DFT results

Rb2CrH5 [P4/mmm] by DFT (PBEsol) (remark: not the ground state; doubtful) -> directionally averaged hole effective mass (harmonic mean) 6.800 m_e
PdScAs [F-43m] by DFT (r2SCAN) -> directionally averaged hole effective mass (harmonic mean) 0.195 m_e